Calculated properties

CaIn2P2 (R-3m); r2SCAN+rVV10; formation energy -0.77 eV/atom
NaGaGe$_{2}$O$_{6}$ pyroxene; r2SCAN; formation energy -1.95 eV/atom
Cr3 Cs2 F12 Mn1 (R$\bar{3}$m); r2SCAN+U; formation energy -3.04 eV/atom
Fe8 Mg1 Y3 (R3m); r2SCAN; formation energy 0.06 eV/atom